DFT results

* K$_2$CdSnS$_4$ in I$\bar{4}$2m, no. 121, +1% biaxial strain in the (110) plane: DFT-LDA volume 23.8 A^3/atom